Calculated properties

We ran HSE06 on ordered Ni5Al0.5Ga0.5As [I4/mmm] and found that its volume per atom is 12 Å^3/atom.
We ran PBEsol+DMFT on Co1 Mn1 Mo1 Zn1 [F-43m] and found that its long-time d-shell moment in the paramagnet (maximum over sites) is 0.353 μ_B, its max. instantaneous d moment is 1.988 μ_B and its mass enhancement m*/m is 1.477.
We ran MACE-MPA-0 (machine-learned potential) on C1 Co1 Ir1 Mg1 Ru1 [Pmmm] and found that its formation energy from the elements is -0.1 eV/atom.
When V3Se4 [P-1] (+1.5% uniaxial strain along [100]) is calculated with MACE-MPA-0 (machine-learned potential), the elastic strain energy is 1.425 meV atom⁻¹ and the uniaxial tensile stress (negative in compression) is 1.595 GPa.
We ran PBEsol on GaAl2PAs2 [Imm2] (-3% biaxial strain in the (100) plane, other dimensions held) and found that its min. optical phonon freq. at Γ (imag. as negative) is 82.36 cm-1, its one-third of the trace of the high-frequency dielectric tensor is 9.809 and its static refractive index n(0) averaged over directions is 3.132.
We ran r2SCAN50 on C6Br6 [P21/c] (+1.5% biaxial strain in the (100) plane) and found that its calculated E_gap is 6.3 eV.
We ran PET-MAD-S 1.6 (machine-learned potential) on Cl6 Ga1 Pd1 [P-1] and found that its volume per atom is 21 Å^3/atom.
We ran HLE17 on Ag3 F1 O4 S1 [P-43m] (-2.4% biaxial strain in the (001) plane) and found that its electron effective mass m* is 0.51 m0.